Calculated properties

Q: What does DFT-r2SCAN give for orthorhombic cesium manganese oxide CsMnO$_{4}$ [No. 62]?
A: The bulk over shear modulus is 2.43, the longitudinal sound speed is 2.65 km/s, the transverse sound speed is 1.36 km/s, the mean sound speed is 1.53 km/s, the Debye temperature is 170 K and the minimum lattice thermal conductivity is 0.42 W/(m K).

Q: What does DFT-r2SCAN give for trigonal Ga$_{3}$Ca$_{3}$Ge$_{3}$O$_{14}$ [No. 150] (remark: metallic, and in good metals electrons carry most of the heat)?
A: The bulk over shear modulus is 3.01, the longitudinal sound speed is 6.01 km/s, the transverse sound speed is 2.88 km/s, the mean sound speed is 3.24 km/s, the Debye temperature is 417 K and the minimum lattice thermal conductivity is 1.2 W/(m K).

Task: estimate the DFT-r2SCAN result for SmRu4B4 [I41/acd] (remark: metallic, and in good metals electrons carry most of the heat).
Answer: bulk over shear modulus 2.18, longitudinal sound speed 6.59 km/s, transverse sound speed 3.52 km/s, mean sound speed 3.93 km/s, Debye temperature 515 K and minimum lattice thermal conductivity 1.5 W/(m K)

Q: What does r²SCAN+rVV10 give for rhombohedral barium strontium arsenide BaSr$_{8}$As$_{6}$ [No. 148]?
A: The bulk over shear modulus is 2.06, the longitudinal sound speed is 3.19 km/s, the transverse sound speed is 1.73 km/s, the mean sound speed is 1.93 km/s, the Debye temperature is 179 K and the minimum lattice thermal conductivity is 0.36 W/(m K).

Task: estimate the DFT-r2SCAN result for tetragonal intermetallic Y$_{3}$Co$_{2}$Pt [No. 123] (remark: metallic, and in good metals electrons carry most of the heat).
Answer: bulk over shear modulus 1.79, longitudinal sound speed 4.42 km/s, transverse sound speed 2.51 km/s, mean sound speed 2.79 km/s, Debye temperature 305 K and minimum lattice thermal conductivity 0.71 W/(m K)

Q: What does DFT-r2SCAN give for trigonal intermetallic MgTiPt [No. 164] (remark: metallic, and in good metals electrons carry most of the heat)?
A: The bulk over shear modulus is 2.41, the longitudinal sound speed is 4.58 km/s, the transverse sound speed is 2.37 km/s, the mean sound speed is 2.65 km/s, the Debye temperature is 309 K and the minimum lattice thermal conductivity is 0.79 W/(m K).

Q: What does r²SCAN+rVV10 give for tetragonal Ca$_{2}$Ba$_{2}$Sb$_{2}$O [No. 139]?
A: The bulk over shear modulus is 1.54, the longitudinal sound speed is 4.17 km/s, the transverse sound speed is 2.46 km/s, the mean sound speed is 2.73 km/s, the Debye temperature is 262 K and the minimum lattice thermal conductivity is 0.52 W/(m K).

Q: What does DFT-r2SCAN give for monoclinic yttrium zirconium phosphide YZr$_{5}$P$_{6}$ [No. 12] (remark: metallic, and in good metals electrons carry most of the heat)?
A: The bulk over shear modulus is 1.67, the longitudinal sound speed is 6.71 km/s, the transverse sound speed is 3.87 km/s, the mean sound speed is 4.30 km/s, the Debye temperature is 478 K and the minimum lattice thermal conductivity is 1.1 W/(m K).